Simulation summary

Formula & Space group & Theory & Formation energy [eV per atom] \\
\hline
Rh$_{6}$AuGa$_{5}$ & Cmmm, orthorhombic & DFT (r2SCAN) & -0.59 \\
Na3Cr(BO3)(PO4) & P21/m & r2SCAN+U & -2.47 \\
C$_{13}$H$_{11}$N$_{3}$O & P$\bar{1}$, triclinic & r2SCAN+rVV10 & -0.07 \\
MgPtCl$_{6}$ & C2/m, monoclinic & r2SCAN+rVV10 & -1.20 \\
Au$_{4}$Ga$_{4}$Sn$_{3}$ & Immm, orthorhombic & DFT (r2SCAN) & -0.08 \\
KVO$_{2}$F$_{2}$ & P2$_{1}$/m, monoclinic & DFT (r2SCAN) & -2.84 \\
KNa$_{4}$SnSb$_{3}$ & P2$_{1}$/c, monoclinic & r2SCAN+rVV10 & -0.51 \\
AgPdSbO$_{4}$ & Imma, orthorhombic & DFT (r2SCAN) & -0.89 \\
Tutton salt Cs$_{2}$Mg(SeO$_{4}$)$_{2}$·6H$_{2}$O & - & DFT (r2SCAN) & -1.28 \\
MgZnS$_{2}$ & Cm, monoclinic & DFT (r2SCAN) & -1.30 \\
Y$_{6}$Rh$_{5}$Zn & Immm, orthorhombic & DFT (r2SCAN) & -0.78 \\
BaV$_{3}$(BO$_{3}$)$_{4}$ & P1, triclinic & r2SCAN+U & -2.68 \\
C$_{14}$H$_{12}$Br$_{2}$S$_{3}$ & P2$_{1}$2$_{1}$2, orthorhombic & r2SCAN+rVV10 & 0.00 \\
Mg$_{5}$Ga & Amm2, orthorhombic & DFT (r2SCAN) & -0.03 \\
KTeOF3 & P21 & DFT (r2SCAN) & -2.21 \\
NbV$_{3}$(PO$_{4}$)$_{6}$ & P1, triclinic & r2SCAN+U & -2.51 \\
NaLaUS$_{4}$ & Imma, orthorhombic & r2SCAN+rVV10 & -1.93 \\
RbTl2Br4 & P2/m & r2SCAN+rVV10 & -1.05 \\
Pt4AgB & C2/c & DFT (r2SCAN) & -0.14 \\
SnW(PO$_{4}$)$_{2}$ & C2/m, monoclinic & r2SCAN+U & -2.18 \\
RuSbAs & P21/c & DFT (r2SCAN) & -0.35 \\
rhombohedral RbK2LaI6 & R3, rhombohedral & r2SCAN+rVV10 & -1.69 \\
BNH$_{2}$Br$_{2}$ & Cmc2$_{1}$, orthorhombic & r2SCAN+rVV10 & -0.68 \\
Ba2Pd4SnGe3 & P-4m2 & DFT (r2SCAN) & -0.68 \\
barium diselenide (BaSe$_{2}$) & C2/m, monoclinic & r2SCAN+rVV10 & -1.60 \\
Ta$_{4}$W$_{5}$Mo$_{4}$ & C2/m, monoclinic & DFT (r2SCAN) & -0.10 \\
Y2O2(SO4) & C2/c & DFT (r2SCAN) & -2.95 \\
Cm$_{2}$BrCl$_{5}$ & Pm, monoclinic & r2SCAN+rVV10 & -2.53 \\
cubic Zr6RuCl15 & Im-3m, cubic & r2SCAN+rVV10 & -2.00 \\
C$_{18}$H$_{14}$MnN$_{8}$O$_{4}$ & P$\bar{1}$, triclinic & r2SCAN+rVV10 & -0.08 \\
Li$_{2}$FeAlO$_{4}$ & Pc, monoclinic & r2SCAN+U & -2.46 \\
LaCuO$_{3}$ & Pnma, orthorhombic & DFT (r2SCAN) & -2.27 \\